{"compound": "α-cristobalite SiO2(101) terminated by 4.9 non-geminal single silanol groups per nm²", "system": "reaction O-ZrCl3* + H2O → O-ZrCl2(OH)* + HCl (co-reactant's ligand exchange; following O-H* + ZrCl4 → O-ZrCl3* + HCl; the grafted Zr is bonded to one O and one OH of the surface), cell cross-section 1.63 nm² parallel to the surface", "method": "r²SCAN+rVV10", "remark": "not checked against measurements", "precursor-state adsorption energy before reaction (negative = bound) [eV]": -1.02, "energy change on going from the separated reactants to the separated products [eV]": 0.30, "energy change from separated reactants to products still adsorbed on the surface [eV]": -0.01, "ΔE_des of the gaseous product [eV]": 0.31}
{"compound": "H-covered 4H-SiC(11-20)", "system": "reaction SiH3(g) + H* → SiH4(g) (abstraction by a radical) at a surface Si atom, cell cross-section 1.07 nm² parallel to the surface", "method": "ωB97M-V//r²SCAN+rVV10 with a CCSD(T) cluster correction", "remark": "not checked against measurements", "precursor-state adsorption energy before reaction (negative = bound) [eV]": -0.20, "energy change on going from the separated reactants to the separated products [eV]": -0.04, "energy change from separated reactants to products still adsorbed on the surface [eV]": -0.26, "ΔE_des of the gaseous product [eV]": 0.23}
{"compound": "clean Ge(001)-2×1", "system": "reaction SiH4(g) → SiH3* + H* (dissociative adsorption; SiH3 goes to the Sn atom and H to the Ge atom) at the two atoms of one dimer (bare Ge and bare Sn), 2.56 nm² cell", "method": "HSE06-D3(BJ)//r²SCAN+rVV10", "remark": "not checked against measurements", "precursor-state adsorption energy before reaction (negative = bound) [eV]": -0.41, "reaction energy for the lowest-energy site found, from separated reactants to product [eV]": -1.27}
{"compound": "otherwise H-covered Si(001)-2×1", "system": "reaction Si2H6(g) → SiH3* + SiH3* (dissociative adsorption; SiH3 goes to the Ge atom and SiH3 to the Si atom) at neighbouring atoms of two dimers in one row (bare Si and bare Ge), 2.36 nm² cell", "method": "r²SCAN+rVV10", "remark": "not checked against measurements", "precursor-state adsorption energy before reaction (negative = bound) [eV]": -0.47, "reaction energy from separated reactants to product [eV]": -2.57}